r2SCAN on r2SCAN+rVV10 geometries gives intact adsorbed CH3F on bare TiN (100) substrate (adsorbed at a surface density of 0.86 × 10¹⁴ per cm²) a surface work function in the presence of the adsorbate of 2.26 eV.